Within RPBE, an O vacancy close to an interface in the HfO₂:La/SiO₂/Si(001) stack (1.8 Å into the amorphous HfO2 from interface 2, the first interface of SiO2 with HfO2, total charge 0, reaction: among the atoms of the O vacancy + H2, a step that breaks La-H, Hf-H and Hf-H and forms La-H, Hf-H and Hf-H) (remark: one path at one site in one model; not checked against measurements) is found to have an initial-state energy relative to the isolated neutral site and gas-phase H₂ of -0.93 eV and a FS energy referenced to the separated reactants, neutral site and gas-phase H₂ of -0.93 eV.